Simulation summary

| Compound | Space group | Method | L* value | CIELAB a* | Color parameter b* | CIELAB chroma |
|---|---|---|---|---|---|---|
| Au5AlBi | P4/mmm | r²SCAN | 89 | 2 | 8 | 8 |
| tetragonal LaHfRh | P4/nmm | r²SCAN | 75 | 3 | -2 | 4 |
| tetragonal Eu2NiH6 | I4/mmm | r²SCAN | 45 | -3 | -7 | 8 |
| tetragonal LaRuGeN | P4/nmm | r²SCAN | 67 | -2 | 2 | 3 |
| orthorhombic CaMgAuAl | Cmc2_1 | r²SCAN | 78 | 0.00 | -5 | 5 |
| orthorhombic Cs4Au3As | Pmm2 | r²SCAN | 61 | 4 | -6 | 7 |
| Ag9Zn2Sn | P4/mmm | r²SCAN | 94 | -3 | 12 | 12 |
| tetragonal LaNi4P3 | P4/mmm | r²SCAN | 77 | -1 | 15 | 15 |